{"formula": "A-type La2O3", "case": "nearest-neighbor V(La)–F(O) pair, charge -3, spin 1/2, on the O site with 4 La at a mean 2.39 Å, about Cs symmetry, nucleus: La with 7 O at 2.31 to 2.72 Å, 3.96 Å from the atom with the most spin, mean of 2 alike", "xc": "DD-PBE0 on HSE06 geometries", "remark": "hardly checked against measurements for such a metal; the orbital term is left out, and may be large; the isotropic part lacks core polarization", "A_iso(¹³⁹La) [MHz]": 17.2, "axial component T of the ¹³⁹La A-tensor (A∥ = a_iso + 2T) [MHz]": 0.27}